Simulation summary

crystal  space group  method  remark  result
BaHfN₂  No. 122  r2SCAN  -  hole eff. mass (directional harmonic avg.) 0.804 mₑ
AlBi₂N₅Sc₂  No. 160  PET-OMat-S (machine-learned potential)  without LO-TO splitting  highest phonon wavenumber at q = 0 (without LO–TO splitting) 588 cm^-1